WC gives Zr2CS (space group R3m) a heat of formation of -1.49 eV/atom. DFT-LDA gives ScOBr (space group C2/m) (remark: doubtful: it includes the strain energy of another functional's geometry) a heat of formation of -3.14 eV/atom. rVV10 gives ZrW2S5Se (space group Cm) (at 1.5 gigapascals) a volume of 20.0 A^3/atom. DFT (PBEsol) predicts that NaLi2GaI4 (space group I4/mmm) has a heat of formation of -1.12 eV/atom. HSE06 hybrid DFT predicts that Cu2HgPbS4 (space group I-42m) (at 3 GPa) (remark: without LO-TO splitting) has a top zone-centre optical mode of 336 cm^-1. HSE06 hybrid DFT gives KGaO2 (space group P6_3/mmc) (keeping the KScO2 lattice) a calculated bandgap of 3.84 eV. r2SCAN+D3(BJ)-ATM gives Ba8P4SO (space group C2/m) (remark: doubtful: the cell and its end members may not have kept one structure) an enthalpy of mixing ΔH_mix from the Cmce end members Ba4P2O and Ba4P2S of 6.053 meV atom⁻¹. DFT (PBEsol) predicts that ordered Cd0.4Zn0.6S0.6Te0.4 (space group R3m) (remark: without LO-TO splitting) has a top zone-centre optical mode of 322 cm^-1.